| Formula | Symmetry | Functional | Result |
|---|---|---|---|
| K2GeAs2 | Ibam | r2SCAN+rVV10 | electron density-of-states effective mass 2.0 mₑ; effective conduction band density of states (300 K) 7.2e+19 cm⁻³; spacing of the two lowest CBs 0.21 eV; hole effective mass 1.2 mₑ; density of states effective mass of holes 1.7 mₑ; 300 K effective density of valence-band states NV 5.7e+19 cm⁻³ |
| Ac2CuAlO6 | P4/mmm | r2SCAN meta-GGA | electron density-of-states effective mass 1.9 mₑ; effective conduction band density of states (300 K) 6.7e+19 cm⁻³; energy separation to the next conduction band of the same spin 0.87 eV; hole effective mass 0.47 mₑ; density of states effective mass of holes 2.2 mₑ; 300 K effective density of valence-band states NV 8e+19 cm⁻³ |
| magnesium iron tantalum oxide (Mg2FeTaO6) | P21/m, monoclinic | r2SCAN+U | electron density-of-states effective mass 9.7 mₑ; effective conduction band density of states (300 K) 7.6e+20 cm⁻³; energy separation to the next conduction band of the same spin 0.00 eV; hole effective mass 4.5 mₑ; density of states effective mass of holes 6.4 mₑ; 300 K effective density of valence-band states NV 4.1e+20 cm⁻³ |
| rubidium sodium aluminum fluoride (Rb2NaAl6F21) | C2, monoclinic | r2SCAN meta-GGA | electron density-of-states effective mass 0.56 mₑ; effective conduction band density of states (300 K) 1e+19 cm⁻³; spacing of the two lowest CBs 1.62 eV; hole effective mass 25 mₑ; density of states effective mass of holes 16 mₑ; 300 K effective density of valence-band states NV 1.6e+21 cm⁻³ |
| actinium nickel neptunium oxide (Ac2NiNpO8) | P-1, triclinic | r2SCAN+U | electron density-of-states effective mass 18 mₑ; effective conduction band density of states (300 K) 1.9e+21 cm⁻³; energy separation to the next conduction band of the same spin 0.40 eV; separation between Ec↑ and Ec↓ 0.01 eV; hole effective mass 4.4 mₑ; density of states effective mass of holes 4.7 mₑ |
| zinc blende lanthanum nitride | - | r2SCAN meta-GGA | electron density-of-states effective mass 0.41 mₑ; effective conduction band density of states (300 K) 6.6e+18 cm⁻³; spacing of the two lowest CBs 2.61 eV; hole effective mass 1.1 mₑ; density of states effective mass of holes 3.8 mₑ; 300 K effective density of valence-band states NV 1.9e+20 cm⁻³ |
| lithium dysprosium double tungstate (LiDyW2O8) | P2/c, monoclinic | r2SCAN meta-GGA | electron density-of-states effective mass 5.6 mₑ; effective conduction band density of states (300 K) 3.3e+20 cm⁻³; spacing of the two lowest CBs 0.00 eV; hole effective mass 3.4 mₑ; density of states effective mass of holes 4.1 mₑ; 300 K effective density of valence-band states NV 2.1e+20 cm⁻³ |
| C20H24As2Cl2O4S4 | P-1 | r2SCAN+rVV10 | electron density-of-states effective mass 4.3 mₑ; effective conduction band density of states (300 K) 2.2e+20 cm⁻³; spacing of the two lowest CBs 0.01 eV; hole effective mass 10 mₑ; density of states effective mass of holes 8.2 mₑ; 300 K effective density of valence-band states NV 5.9e+20 cm⁻³ |
| LuCm(PO4)2 | I-4m2, tetragonal | r2SCAN meta-GGA | electron density-of-states effective mass 32 mₑ; effective conduction band density of states (300 K) 4.6e+21 cm⁻³; energy separation to the next conduction band of the same spin 0.00 eV; separation between Ec↑ and Ec↓ 0.76 eV; hole effective mass 9.2 mₑ; density of states effective mass of holes 9.0 mₑ |
| calcium carbonate (CaCO3) | Pnma, orthorhombic | r2SCAN meta-GGA | electron density-of-states effective mass 1.4 mₑ; effective conduction band density of states (300 K) 4e+19 cm⁻³; spacing of the two lowest CBs 0.43 eV; hole effective mass 3.5 mₑ; density of states effective mass of holes 5.0 mₑ; 300 K effective density of valence-band states NV 2.8e+20 cm⁻³ |
| C32H34B2N4O4 | P-1, triclinic | r2SCAN+rVV10 | electron density-of-states effective mass 6.3 mₑ; effective conduction band density of states (300 K) 4e+20 cm⁻³; spacing of the two lowest CBs 1.97 eV; hole effective mass 7.8 mₑ; density of states effective mass of holes 6.8 mₑ; 300 K effective density of valence-band states NV 4.5e+20 cm⁻³ |
| C11H9Cl2NO5 | P-1 | r2SCAN+rVV10 | electron density-of-states effective mass 11 mₑ; effective conduction band density of states (300 K) 9.5e+20 cm⁻³; spacing of the two lowest CBs 0.23 eV; hole effective mass 17 mₑ; density of states effective mass of holes 11 mₑ; 300 K effective density of valence-band states NV 9.8e+20 cm⁻³ |